With PET-MAD-S 1.6 (machine-learned potential), we obtain for LiK<sub>2</sub>OCl (space group P4/mmm, no. 123) an incompressibility of 32 GPa.
Calculations on AlGa<sub>2</sub>AuSc<sub>3</sub>Ge<sub>2</sub> (space group Amm2, no. 38) with PET-OMAD-S (machine-learned potential) yield an incompressibility of 93 GPa.
With PBEsol, we obtain for TiMo<sub>3</sub>C<sub>4</sub> (space group Cmmm, no. 65) an incompressibility of 340 GPa.
Calculations on Al<sub>2</sub>In<sub>3</sub>P<sub>2</sub>Sb<sub>3</sub> (space group R3m, no. 160) with PBEsol yield an incompressibility of 51 GPa.
With PET-OMat-S (machine-learned potential), we obtain for Ga3BNAs3 (space group Pmm2) an incompressibility of 89 GPa.
Calculations on Pd<sub>2</sub>Ra<sub>3</sub>BaO<sub>6</sub> (space group C2, no. 5) with PET-MAD-S 1.6 (machine-learned potential) yield an incompressibility of 87 GPa.
With PET-OMAD-S (machine-learned potential), we obtain for AlTi<sub>2</sub>TaB<sub>8</sub> (space group P6/mmm, no. 191) an incompressibility of 239 GPa.
Calculations on Cu<sub>2</sub>Li<sub>2</sub>SeTe (space group P-6m2, no. 187) with PET-MAD-S 1.6 (machine-learned potential) yield an incompressibility of 45 GPa.
With PBEsol, we obtain for ZnRh<sub>2</sub>Nb (space group I4/mmm, no. 139) an incompressibility of 232 GPa.
With PBEsol, we obtain for AlGaIn₂P₃Sb (space group Cm, no. 8) an incompressibility of 66 GPa.
Calculations on Cu<sub>2</sub>Mo (space group C2/c, no. 15) with EAM (force field) yield an incompressibility of 117 GPa.
With PBEsol, we obtain for Sn<sub>2</sub>AgAu<sub>2</sub> (space group P3m1, no. 156) an incompressibility of 84 GPa.
With PET-MAD-S 1.6 (machine-learned potential), we obtain for AuCd<sub>5</sub>Pd<sub>2</sub> (space group Cmmm, no. 65) an incompressibility of 97 GPa.
Calculations on CdPb<sub>2</sub>Se<sub>3</sub> (space group P-3m1, no. 164) with LDA yield an incompressibility of 65 GPa.
Calculations on BiAg<sub>2</sub>Cs (space group Pmmn, no. 59) with PBEsol yield an incompressibility of 21 GPa.
With PET-OMAD-S (machine-learned potential), we obtain for ZnPtLa (space group P-6m2, no. 187) (remark: doubtful: it relaxed to a cell whose proportions differ from the given one's by over 8%) an incompressibility of 80 GPa.
Calculations on TaAg<sub>3</sub>Se<sub>2</sub>Te<sub>2</sub> (space group Cmm2, no. 35) with PBEsol yield an incompressibility of 24 GPa.
Calculations on IrRbCs<sub>2</sub>Cl<sub>6</sub> (space group Fm-3m, no. 225) with PBEsol yield an incompressibility of 21 GPa.
Calculations on Ga<sub>2</sub>In<sub>2</sub>STe<sub>2</sub>Se (space group Pm, no. 6) with HSE06+D3(BJ) yield an incompressibility of 31 GPa.
Calculations on Ni<sub>2</sub>CuSr<sub>2</sub> (space group Immm, no. 71) with PBEsol yield an incompressibility of 54 GPa.
Calculations on AgV<sub>3</sub> (space group Cmmm, no. 65) with r2SCAN yield an incompressibility of 167 GPa.
With SevenNet-0+D3(BJ) (machine-learned potential), we obtain for Mn<sub>3</sub>BeS<sub>4</sub> (space group Cm, no. 8) (remark: doubtful) an incompressibility of 11 GPa.
Calculations on AlMoNbTa (space group P4mm, no. 99) with PBEsol yield an incompressibility of 191 GPa.
With PBEsol, we obtain for CuCsS (space group P6<sub>3</sub>/mmc, no. 194) an incompressibility of 46 GPa.